Calculated properties

Ca2P2S6 (space group P21/c) was studied in r2SCAN, where its wavenumber of the highest-lying longitudinal polar phonon equals 625 cm⁻¹.

ThBa2S6 (space group P4_2/nmc) was studied in r2SCAN and r2SCAN+rVV10, where its wavenumber of the highest-lying longitudinal polar phonon equals 500 cm⁻¹.

Within r2SCAN+U and HSE06, CrLaBaO4 (space group I4mm) is found to have a wavenumber of the highest-lying longitudinal polar phonon of 679 cm⁻¹.

Within r2SCAN+U and HSE06, Mg14ZnFeO16 (space group Pmmm) is found to have a wavenumber of the highest-lying longitudinal polar phonon of 706 cm⁻¹.

Within r2SCAN and r2SCAN+rVV10, InBi3S6 (space group Cmc2_1) is found to have a wavenumber of the highest-lying longitudinal polar phonon of 348 cm⁻¹.

barium diselenide (space group C2/c) was studied in r2SCAN and r2SCAN+rVV10, where its wavenumber of the highest-lying longitudinal polar phonon equals 159 cm⁻¹.

RbLaS2 (space group R-3m) was studied in r2SCAN and r2SCAN+rVV10, where its wavenumber of the highest-lying longitudinal polar phonon equals 286 cm⁻¹.

Ag5YBa2S6 (space group C2/m) was studied in r2SCAN, where its wavenumber of the highest-lying longitudinal polar phonon equals 334 cm⁻¹.

Within r2SCAN and HSE06, CuEr2B4O10 (space group P2_1/c) is found to have a wavenumber of the highest-lying longitudinal polar phonon of 1301 cm⁻¹.

Within r2SCAN and r2SCAN+rVV10, AgK2P (space group Cmcm) is found to have a wavenumber of the highest-lying longitudinal polar phonon of 328 cm⁻¹.

Al2SrSb2O7 (space group R32) was studied in r2SCAN, where its wavenumber of the highest-lying longitudinal polar phonon equals 1006 cm⁻¹.

calcite (calcium carbonate) was studied in r2SCAN, where its wavenumber of the highest-lying longitudinal polar phonon equals 1560 cm⁻¹.